Calculated properties

| Compound | Space group | Theory | Remark | Enthalpy of mixing ΔH_mix from the C2/m end members ThTi2O6 and ThZr2O6 [meV per atom] |
|---|---|---|---|---|
| ThZrTiO6 | Cm | DFT-LDA | doubtful: it includes the strain energy of another functional's geometry | 12.69 |